Simulation summary

hexagonal B8Sc3Y (#191); vdW-DF-C09 (remark: doubtful: it includes the strain energy of another functional's geometry); energy of mixing from ScB2 and YB2 in the P6/mmm structure 24.30 meV/atom